With DFT-PBEsol, we obtain for In-doped monoclinic HfO2 (P21/c) with In on 6.25% of cation sites and charge-compensating vacancies on 1.56% of O sites (clamped to the polar phase's (001) plane at 0% biaxial strain, in its own lowest orientation, one quasi-random Hf30In2O63 cell) (remark: not checked against measurements) an energy difference from the polar Pca2_1 film, E − E_film(Pca2_1) of -50.4 meV per formula unit.

Calculations on monoclinic (P21/c) HfO2 with N on 3.12% of the anion sites and compensating vacancies on 1.56% of the O sites (clamped to the polar phase's (001) plane at -2% biaxial strain, in its own lowest orientation, Hf32O61N2 cell) with DFT-r2SCAN (remark: not checked against measurements) yield an energy difference from the polar Pca2_1 film, E − E_film(Pca2_1) of -56.5 meV per formula unit.

With DFT-r2SCAN, we obtain for polar orthorhombic (Pca21) HfO2 with Gd on 6.25% of the cation sites and compensating vacancies on 1.56% of the O sites (clamped to the polar phase's (001) plane at 0% biaxial strain, in its own lowest orientation, one quasi-random Hf30Gd2O63 cell) (remark: not checked against measurements) an energy difference from the polar Pca2_1 film, E − E_film(Pca2_1) of 0.0 meV per formula unit.

Calculations on non-polar orthorhombic (Pbcn) Hf0.5Zr0.5O2 (clamped to the polar phase's (011) plane at +2% biaxial strain, in its own lowest orientation, one quasi-random Hf16Zr16O64 cell) with DFT (LDA) (remark: not checked against measurements) yield an energy difference from the polar Pca2_1 film, E − E_film(Pca2_1) of 159.6 meV per formula unit.

With DFT-PBEsol, we obtain for polar orthorhombic (Pca21) HfO2 with uncompensated vacancies on 3.12% of the O sites (clamped to the polar phase's (111) plane at +2% biaxial strain, in its own lowest orientation, Hf32O62 cell) (remark: not checked against measurements) an energy difference from the polar Pca2_1 film, E − E_film(Pca2_1) of 0.0 meV per formula unit.

Calculations on polar orthorhombic (Pca21) ZrO2 with Lu on 6.25% of the cation sites and compensating vacancies on 1.56% of the O sites (clamped to the polar phase's (111) plane at -2% biaxial strain, in its own lowest orientation, one quasi-random Zr30Lu2O63 cell) with HSE06 on r2SCAN+rVV10 geometries (remark: not checked against measurements) yield an energy difference from the polar Pca2_1 film, E − E_film(Pca2_1) of -0.7 meV per formula unit.

Calculations on polar orthorhombic (Pca21) HfO2 with Al on 12.5% of the cation sites and compensating vacancies on 3.12% of the O sites (clamped to the polar phase's (001) plane at +2% biaxial strain, in its own lowest orientation, one quasi-random Hf28Al4O62 cell) with DFT (LDA) (remark: not checked against measurements; a more distorted form of the stress-free polar phase is lower; the best-oriented polar phase is strongly distorted) yield an energy difference from the polar Pca2_1 film, E − E_film(Pca2_1) of -15.1 meV per formula unit.

Calculations on polar orthorhombic (Pca21) Hf0.5Zr0.5O2 with Sc on 12.5% of the cation sites and compensating vacancies on 3.12% of the O sites (clamped to the polar phase's (111) plane at +2% biaxial strain, in its own lowest orientation, one quasi-random Hf14Zr14Sc4O62 cell) with DFT (LDA) (remark: not checked against measurements; the polar phase is strongly distorted; the best-oriented polar phase is strongly distorted) yield an energy difference from the polar Pca2_1 film, E − E_film(Pca2_1) of 0.0 meV per formula unit.